DFT results

DFT-PBEsol run on CaF2-type NiSi2, Ni-site Be (remark: not checked against measurements) finished: ΔEf at a hydrostatic volume change ΔV/V0 = -1.5% = 16 meV, ΔEf at a hydrostatic volume change ΔV/V0 = +1.5% = -20 meV, change in defect formation energy at -2% biaxial strain in the (001) plane = 2 meV, change in defect formation energy at +2% biaxial strain in the (001) plane = 41 meV, change in defect formation energy at -1% strain under uniaxial stress along [100] = 7 meV, change in defect formation energy at +1% strain under uniaxial stress along [100] = -1 meV
ωB97X-D3(BJ) run on gaseous SnH(NMe2)2⁺, singlet, cation of: bis(dimethylamido)hydridotin finished: Sn Hirshfeld charge = 0.80 e, Hirshfeld charge on the terminal H atom bonded to the central Sn = 0.00 e, net charge on each dimethylamido ligand from Hirshfeld population analysis = 0.10 e